First-principles data

Formula; Space group; Case; Theory; Closest O-V contact [Å]; Closest O-N contact [Å]
trigonal divanadium nitride; P-31m; interstitial O, a further low-energy defect structure, host N dislodged to an off-lattice position by O taking its site, 6 V and 1 N around the O atom, which lies 0.17 Å from the closest ideal N site; r2SCAN; 1.97; 2.41